First-principles data

Crystal; Symmetry; Case; Functional; Remark; Result
ordered In0.5Al0.5P0.5Sb0.5; P2221; -; r2SCAN; -; mean atomic volume 27 A^3/atom
In3AlPAs3; R3m; -; r2SCAN; -; lowest q = 0 optical phonon frequency ν_opt (minus sign if imaginary) 38.87 1/cm
GeK2MgO4; I-4; -; r2SCAN; -; "relative permittivity εr (electronic contribution, averaged over directions) 2.660; orientationally averaged refractive index in the long-wavelength limit 1.631; birefringence (ne − no) -0.011"
zirconium tin nitride (Zr2SnN); P63/mmc; -; PBEsol; -; enthalpy of formation -1.3 eV per atom
Sr-Pt-Bi compound SrPtBi2; Cmmm; -; r2SCAN; doubtful; average band velocity magnitude at EF 5.073 10⁵ m/s
AlCTi2 MAX phase; P63/mmc; -; MS2; -; density of states N(E) averaged over approximately EF ± 0.2 eV 0.354 states/eV per atom
ordered HgS0.8Se0.2; I-4; -; PET-OMAD-S (machine-learned potential); -; mean atomic volume 26 A^3/atom
Ga2MgSe3Te; P1; uniaxially strained by +1.5% along [010]; PBEsol; -; "lowest q = 0 optical phonon frequency ν_opt (minus sign if imaginary) 65.11 1/cm; relative permittivity εr (electronic contribution, averaged over directions) 7.450; orientationally averaged refractive index in the long-wavelength limit 2.729"
BaFe2Se4; I4/m; -; PBEsol+SOC; not the ground state; magnetic moment 0.7 μB per atom
C3Si5; I-42m; uniaxially strained by +1.5% along [001]; Tersoff (force field); -; mean atomic volume 13 A^3/atom
wakefieldite (yttrium orthovanadate); -; -3% biaxial strain parallel to (001); PBEsol; -; "strain energy Es 20.30 meV per atom; avg. in-plane stress (+ = tension) -8.729 GPa"
Co-Ni compound CoNi5; P-6m2; -; PBEsol; -; "elastic stiffness c13 138.0 GPa; elastic stiffness c33 421.3 GPa; elastic stiffness c44 73.28 GPa; maximum local spin moment 1.732 μ_B; Voigt-Reuss-Hill Poisson ratio ν_VRH 0.316; vL (polycrystal) 6.193 km s⁻¹"
calcium magnesium arsenide (CaMg5As4); P-3m1; -4.5% equibiaxial strain in (10-10), other strain components zero; r2SCAN; -; lowest q = 0 optical phonon frequency ν_opt (minus sign if imaginary) 77.52 1/cm
Y-Pd-Ag compound YPdAg4; F-43m; -; MACE-MPA-0 (machine-learned potential); without LO-TO splitting; highest-frequency Γ mode without LO–TO splitting 243 1/cm
cobalt hafnium tantalum silicide (Co4HfTaSi4); Cmmm; -; PBEsol; -; bulk elastic modulus 219 GPa
nickel gallium phosphide (NiGaP); F-43m; -; WC; -; "density of states N(E) averaged over approximately EF ± 0.2 eV 0.303 states/eV per atom; average band velocity magnitude at EF 6.295 10⁵ m/s"
calcium strontium tantalum oxide (Ca3SrTa2O9); P63/m; -; r2SCAN; -; "calculated density 5.355 g/cc; mean NN distance 2.059 Å; lattice constant a 5.678 Å; cell length c 15.85 Å; mean nearest-neighbour (NN) distance of calcium for a coordination number of 6 2.455 Å"
hafnium scandium boride (HfSc2B6); P6/mmm; -; PBEsol; -; bulk elastic modulus 221 GPa
SnMoS3Te; P3m1; -; r²SCAN+rVV10; -; mean atomic volume 23 A^3/atom
VGe2; I4/mmm; -; PET-OMat-S (machine-learned potential); -; mean atomic volume 15 A^3/atom
NbS8SnWZr; P-1; -; HSE06; -; "density of states N(E) averaged over approximately EF ± 0.4 eV 0.254 states/eV per atom; modulus of rigidity (Hill average) 29.41 GPa; Hill Young's modulus EH 70.21 GPa; Voigt-Reuss-Hill Poisson ratio ν_VRH 0.194; vL (polycrystal) 4.104 km s⁻¹; transverse acoustic velocity vT in polycrystalline form 2.529 km s⁻¹"
Ta-Ir-Cu compound TaIrCu; Cmcm; -; HSE06; -; "density of states N(E) averaged over approximately EF ± 0.2 eV 0.284 states/eV per atom; modulus of rigidity (Hill average) 97.97 GPa; Hill Young's modulus EH 258.8 GPa; Voigt-Reuss-Hill Poisson ratio ν_VRH 0.321; vL (polycrystal) 4.824 km s⁻¹; transverse acoustic velocity vT in polycrystalline form 2.479 km s⁻¹"
AsGaMg2N4; Pmn21; -; LDA; -; mean atomic volume 12 A^3/atom
Bi2SbScSe2Te4; Pm; -; r²SCAN+D3(BJ); -; enthalpy of formation -0.6 eV per atom